Computed values

formula & space group & case & theory & remark & result \\
\hline
D03 trimanganese silicide & - & under uniaxial strain of -2.4% in the [001] direction & hybrid DFT (HSE06) & doubtful & energy relative to the unstrained structure 2.113 meV per atom; tension-positive uniaxial stress -0.002 GPa \\
zirconium orthogermanate (ZrGeO$_4$) & Cmmm, #65 & (001) in-plane biaxial strain of +1.5%, no out-of-plane cell relaxation & MACE-MPA-0 (machine-learned potential) & - & energy relative to the unstrained structure 6.403 meV per atom; mean biaxial stress (tension positive) 5.703 GPa \\
Zn$_3$BeS$_2$Se$_2$ & Cmm2, #35 & (001) in-plane biaxial strain of +0.5% & DFT (r2SCAN) & - & energy relative to the unstrained structure 0.315 meV per atom; mean biaxial stress (tension positive) 0.509 GPa \\
F$_6$K$_3$Zn & P$\bar{1}$, triclinic & biaxial ε$_∥$ = +1.5%, (001) plane & HSE03 & - & energy relative to the unstrained structure 1.061 meV per atom; mean biaxial stress (tension positive) 0.636 GPa \\
Fe$_2$MnSi & Fm$\bar{3}$m, #225 & strained +2.4% in shear between [110] and [001] & MACE-MPA-0 (machine-learned potential) & - & energy relative to the unstrained structure 2.940 meV per atom; τ 3.619 GPa \\
Na3TeF & Pm-3m & -2.4% biaxial strain in the (001) plane & DFT-PBEsol & - & energy relative to the unstrained structure 5.841 meV per atom; mean biaxial stress (tension positive) -1.914 GPa \\
GeSiC & Imm2 & +3% uniaxial strain along [100] & GFN1-xTB (tight binding) & - & energy relative to the unstrained structure 7.862 meV per atom; tension-positive uniaxial stress 5.547 GPa \\
ReRbCl$_6$ & R$\bar{3}$, #148 & (10$\bar{1}$0) in-plane biaxial strain of +0.5% & SevenNet-0 (machine-learned potential) & - & energy relative to the unstrained structure 0.057 meV per atom; mean biaxial stress (tension positive) 0.059 GPa \\
Sb$_4$Se$_3$ & R$\bar{3}$m, #166 & under uniaxial strain of +2% in the [1$\bar{1}$00] direction & optPBE-vdW & - & energy relative to the unstrained structure 1.887 meV per atom; tension-positive uniaxial stress 1.029 GPa \\
HgZn$_2$AgMg$_2$ & C2/m, #12 & (001) in-plane biaxial strain of +2.25% & PET-OMat-S (machine-learned potential) & - & energy relative to the unstrained structure 5.219 meV per atom; mean biaxial stress (tension positive) 1.823 GPa \\
W$_4$Ta & R$\bar{3}$m, #166 & (11$\bar{2}$0) in-plane biaxial strain of +2% & EAM (force field) & - & energy relative to the unstrained structure 18.94 meV per atom; mean biaxial stress (tension positive) 9.002 GPa \\
rocksalt barium monoxide & Fm$\bar{3}$m, #225 & under uniaxial strain of +1.6% in the [001] direction & SevenNet-0 (machine-learned potential) & - & energy relative to the unstrained structure 1.350 meV per atom; tension-positive uniaxial stress 1.198 GPa \\
Cd$_3$MgSeTe$_3$ & P3m1, #156 & under uniaxial strain of +1.5% in the [11$\bar{2}$0] direction & rMS-RPBEl & - & energy relative to the unstrained structure 0.671 meV per atom; tension-positive uniaxial stress 0.542 GPa \\
AlGa$_3$N$_3$As & P3m1, #156 & strained +3.6% in shear between [1$\bar{1}$00] and [11$\bar{2}$0] & HISS+SOC & doubtful & energy relative to the unstrained structure 4.765 meV per atom \\
B2 MgAu & - & (001) in-plane biaxial strain of +2.25% & hybrid DFT (HSE06) & doubtful: the k-mesh, or the interpolation on it, may be too coarse & energy relative to the unstrained structure 7.254 meV per atom; mean biaxial stress (tension positive) 3.060 GPa \\
zincblende aluminium antimonide & - & (001) in-plane biaxial strain of -3.6%, no out-of-plane cell relaxation & DFT (r2SCAN) & - & energy relative to the unstrained structure 32.88 meV per atom; mean biaxial stress (tension positive) -5.352 GPa \\
distrontium copper trioxide (Sr$_2$CuO$_3$) & Immm, #71 & (010) in-plane biaxial strain of +1% & PET-OMAD-S (machine-learned potential) & - & energy relative to the unstrained structure 1.769 meV per atom; mean biaxial stress (tension positive) 1.907 GPa \\
Zn$_3$BeSe$_4$ & Pm, #6 & (010) in-plane biaxial strain of +2.4%, no out-of-plane cell relaxation & SevenNet-l3i5 (machine-learned potential) & - & energy relative to the unstrained structure 10.81 meV per atom; mean biaxial stress (tension positive) 3.100 GPa \\
Cd$_5$Se$_3$Te$_2$ & R3m, #160 & under uniaxial strain of +0.75% in the [0001] direction & bond-order (force field) & - & energy relative to the unstrained structure 0.313 meV per atom; tension-positive uniaxial stress 0.441 GPa \\
Mg2Cd2HgSeTe4 & Cm & -3% biaxial strain in the (010) plane & PET-MAD-S 1.6+D3(BJ) (machine-learned potential) & - & energy relative to the unstrained structure 11.23 meV per atom; mean biaxial stress (tension positive) -1.851 GPa \\
Rb3TeF & Pm-3m & +3% biaxial strain in the (001) plane & DFT (LDA) & - & energy relative to the unstrained structure 8.655 meV per atom; mean biaxial stress (tension positive) 1.458 GPa \\
SnGe$_6$C & P3m1, #156 & under uniaxial strain of +2.25% in the [0001] direction & MACE-MPA-0 (machine-learned potential) & - & energy relative to the unstrained structure 3.060 meV per atom; tension-positive uniaxial stress 1.986 GPa \\
ditin trioxide (Sn$_2$O$_3$) & P2$_1$/c, #14 & (001) in-plane biaxial strain of -1.5% & DFT-PBEsol & - & energy relative to the unstrained structure 4.011 meV per atom; mean biaxial stress (tension positive) -3.110 GPa \\
AuNa$_4$IBrCl & P2/m, #10 & under uniaxial strain of +0.8% in the [001] direction & DFT (LDA) & - & energy relative to the unstrained structure 0.127 meV per atom; tension-positive uniaxial stress 0.207 GPa \\
CdMgS$_2$ & R3m, #160 & (0001) in-plane biaxial strain of -1.5% & DFT-PBEsol & - & energy relative to the unstrained structure 3.453 meV per atom; mean biaxial stress (tension positive) -1.528 GPa \\
w-BN & P63mc & +1.2% uniaxial strain along [1-100] & GFN1-xTB (tight binding) & - & energy relative to the unstrained structure 2.264 meV per atom; tension-positive uniaxial stress 10.18 GPa \\
Li2CdSnS4 & I-42m & +1.5% biaxial strain in the (001) plane & PBEsol+D3(BJ) & - & energy relative to the unstrained structure 1.438 meV per atom; mean biaxial stress (tension positive) 0.724 GPa \\
SnGeSe$_4$ & C2/m, #12 & (100) in-plane biaxial strain of -1.5% & rVV10 & - & energy relative to the unstrained structure 3.068 meV per atom; mean biaxial stress (tension positive) -1.259 GPa \\
MgAlIn2 & I-4m2 & -1.5% biaxial strain in the (001) plane & DFT (r2SCAN) & doubtful & energy relative to the unstrained structure 2.751 meV per atom \\
Ag$_2$KCsO$_4$ & C2, #5 & (001) in-plane biaxial strain of -1% & DFT (r2SCAN) & - & energy relative to the unstrained structure 0.566 meV per atom; mean biaxial stress (tension positive) -0.400 GPa \\
Y2SiMoO8 & I-4 & +1.2% biaxial strain in the (001) plane & DFT (r2SCAN) & - & energy relative to the unstrained structure 3.408 meV per atom; mean biaxial stress (tension positive) 3.846 GPa \\
Mg$_5$CaSe$_6$ & C2/m, #12 & (100) in-plane biaxial strain of -1% & DFT (r2SCAN) & - & energy relative to the unstrained structure 1.838 meV per atom; mean biaxial stress (tension positive) -1.397 GPa \\